First-principles data

crystal, space group, theory, result
K3GdSi2O7, "P6_3/mcm, hexagonal", DFT (r2SCAN), "maximum phonon wavenumber 1055 cm⁻¹; phonon band centre 371 cm⁻¹; Debye temperature θD from the average phonon frequency 711 K; largest gap in the vibrational density of states (VDOS) 177 cm⁻¹; zero-point energy correction 68.9 meV atom⁻¹; constant-volume specific heat (Cv, 298 K) 0.550 J/(g K)"
Ba2HfSe4, "I4/mmm, tetragonal", HSE06 + SOC, equilibrium electron-hole pair density of the undoped crystal at 600 K 1.8e+15 cm^-3; equilibrium electron-hole pair density of the undoped crystal at 900 K 1.3e+17 cm^-3
BaAg2SiSeS3, "P1, triclinic", DFT (r2SCAN), ⟨ħω_LO⟩ 21 meV
BeCdSn2P4, "I-4, tetragonal", DFT (r2SCAN), elastic stiffness constant C16 0.1 GPa